{"compound": "a-SiO2 (4.1 OH/nm²)", "system": "(1,3-cyclohexadiene)(p-cymene)ruthenium adsorbed on a full inhibitor layer of (dimethylamino)trimethylsilane (bound by SiMe3(NMe2) + H* → SiC3H9* + C2H7N; 2.8 per nm²), less one molecule per cell,, 1.45 nm² cell", "method": "transition-state theory on optB88-vdW//r2SCAN+rVV10", "remark": "not checked against measurements; one patch of a glass that a learned potential made; the slab has a lower form; with estimated vibrations", "Arrhenius activation energy of molecular desorption (250 °C) [eV]": 1.09, "log10 of the rate constant of molecular desorption in s⁻¹ (150 °C)": 5.9, "log10 of the rate constant of molecular desorption in s⁻¹ (250 °C)": 8.4, "log10 of the rate constant of molecular desorption in s⁻¹ (350 °C)": 10.1}
{"compound": "clean Ru(0001)", "system": "isopropoxodimethylaluminium adsorbed on a full inhibitor layer of (dimethylamino)trimethylsilane (bound by SiMe3(NMe2) → SiC5H14N* + ½ H2; 1.9 per nm²), less one molecule per cell,, 1.57 nm² cell", "method": "transition-state theory on r2SCAN+rVV10", "remark": "not checked against measurements; with estimated vibrations", "Arrhenius activation energy of molecular desorption (250 °C) [eV]": 2.30, "log10 of the prefactor of molecular desorption in s⁻¹ (250 °C)": 19.6, "log10 of the rate constant of molecular desorption in s⁻¹ (150 °C)": -7.7, "log10 of the rate constant of molecular desorption in s⁻¹ (250 °C)": -2.5, "log10 of the rate constant of molecular desorption in s⁻¹ (350 °C)": 1.0}
{"compound": "β-Si3N4(0001) with 6.0 OH/nm² and 6.0 NH/nm²", "system": "methoxo(methyl)bis(methylcyclopentadienyl)hafnium adsorbed, 1.50 nm² cell", "method": "transition-state theory on r2SCAN+rVV10", "remark": "not checked against measurements; the slab has a lower form", "Arrhenius activation energy of molecular desorption (250 °C) [eV]": 1.01, "log10 of the prefactor of molecular desorption in s⁻¹ (250 °C)": 19.7, "log10 of the rate constant of molecular desorption in s⁻¹ (150 °C)": 7.6, "log10 of the rate constant of molecular desorption in s⁻¹ (250 °C)": 9.9, "log10 of the rate constant of molecular desorption in s⁻¹ (350 °C)": 11.5, "log10 of the rate constant of molecular desorption in s⁻¹ (450 °C)": 12.6}
{"compound": "a-HfO2 (6.7 OH/nm²)", "system": "HfI4 adsorbed on a full inhibitor layer of ethanol (bound by EtOH + OH* → C2H5O* + H2O; 5.9 per nm²), less one molecule per cell,, 1.19 nm² cell", "method": "transition-state theory on ωB97M-V//r2SCAN+rVV10", "remark": "not checked against measurements; one patch of a glass that a learned potential made; with estimated vibrations", "Arrhenius activation energy of molecular desorption (250 °C) [eV]": 0.82, "log10 of the rate constant of molecular desorption in s⁻¹ (150 °C)": 8.0, "log10 of the rate constant of molecular desorption in s⁻¹ (250 °C)": 9.9, "log10 of the rate constant of molecular desorption in s⁻¹ (350 °C)": 11.2}